Computed values

Crystal; Space group; Functional; Formation enthalpy [eV atom⁻¹]
Cu2O7Sr2TlY; Pmm2; r²SCAN; -2.11
Mg2PdSn2; C2/m; r²SCAN; -0.38
Li3CuO2; Ibam; r²SCAN; -1.62
Ca4PdPt; C2/c; r²SCAN; -0.62
Y3PtAu2; P4/mmm; r²SCAN; -1.03
Au2PdY3; P4/mmm; r²SCAN; -0.90
AlPd5Sc6; Cmmm; r²SCAN; -0.83
AsCd4ITe2; I-42m; r²SCAN+rVV10; -0.43
FrCl; Fm-3m; r²SCAN+rVV10; -2.22
CoSiY; Pnma; r²SCAN; -0.66
RbTlHgCl6; P312; r²SCAN+rVV10; -1.22
Al4Ga5Zn; I4; r²SCAN; 0.14